Simulation summary

[r2SCAN meta-GGA] Ag₆ZnAl₃ (#11): electrons per atom (filled shells, Ag 4d) = 9.8, band centre from the Fermi level (filled shells, Ag 4d) = -5.48 eV, electrons per atom (filled shells, Zn 3d) = 10, band centre from the Fermi level (filled shells, Zn 3d) = -7.79 eV, electrons per atom (filled shells, Al 3p) = 2.6, band centre from the Fermi level (filled shells, Al 3p) = -3.94 eV
[r2SCAN meta-GGA] Na₃Bi₂NpS₆ (#12): electrons per atom (filled shells, S 3p) = 4.8, band centre from the valence band top (filled shells, S 3p) = -3.08 eV
[r2SCAN shifted to the HSE06 gap] calcium magnesium metasilicate diopside: onset of direct absorption at 1 per μm = 7.15 eV, calculated onset above band gap = 0.14 eV, onset of direct absorption at 10 per μm = 8.32 eV, direct absorption at 589 nm = 0.00 per μm, efficiency of an ideal solar cell 0.5 μm thick by direct absorption = 0.0 %
[r2SCAN shifted to the HSE06 gap] Sr₄BiO(PO₄)₃ (#11): onset of direct absorption at 1 per μm = 5.69 eV, calculated onset above band gap = 0.16 eV, onset of direct absorption at 10 per μm = 5.76 eV, direct absorption at 589 nm = 0.00 per μm, efficiency of an ideal solar cell 0.5 μm thick by direct absorption = 0.0 %
[r2SCAN+rVV10] Cs₂NaCl₃ (#63): volume = 33.6 Å³/atom
[r2SCAN+U] Mn₃O₂F₄ (#2): hole mass (at 21° from [110]) = 1.5 m_e, hole mass (at 23° from [1−11]) = 3.9 m_e, hole mass (at 3° from [10−1]) = 20 m_e
[r2SCAN meta-GGA] LaInS₃ (#62): gap slope with pressure = 2.7 meV/GPa, calculated gap slope with log volume = -0.21 eV, calculated least direct gap slope with log volume = -0.62 eV, hydrostatic bulk modulus = 78.9 GPa
[r2SCAN meta-GGA] CrTa3Se6 (P6322): magnetisation = 0.18 T, spin polarisation at Fermi level = 82 %